{"compound": "Rh7Pt", "space_group": "Fm-3m", "system": "nickel-on-platinum substitution (NiPt), substituted fraction x = 1/4", "method": "r2SCAN", "substitutional energy [eV]": 0.41}
{"compound": "B5N4P", "space_group": "I-4", "system": "(100) surface, 9.0 Å film", "method": "HSE06", "conduction band minimum below the vacuum level [eV]": 3.25}
{"compound": "CdZnSn2As4", "space_group": "I-4", "system": "indium-on-zinc substitution (InZn), substituted fraction x = 1/5", "method": "r2SCAN", "lattice constant a [Å]": 6.032, "lattice parameter c [Å]": 12.01, "avg. dopant–NN distance (4 neighbors) [Å]": 2.655, "relative change in volume per atom [%]": 2.047}
{"compound": "(10-10) PdZn5 surface", "space_group": "P-62m", "system": "d_slab = 4.1 Å", "method": "r2SCAN", "average nearest-neighbor distance [Å]": 2.563, "film thickness t from the outermost nuclear positions [Å]": 2.569, "shortest nearest-neighbor distance [Å]": 2.558}